DFT results

When an O atom (bonded to 2 In and 1 Ga; 2.65 Å from the defect) at an O vacancy (charge +2; the missing O was bonded to 2 In and 1 Ga; nearest metals In at 2.4 Å, In at 2.5 Å, Ga at 2.9 Å, Ga at 3.0 Å and Zn at 3.1 Å) in amorphous InGaZnO4 of low density (5.53 g/cm³) is calculated with HSE06 on r²SCAN geometries (remark: such values missed their lab check; a learned potential made the glass), the oxygen-17 quadrupolar coupling C_Q is 5.21 MHz.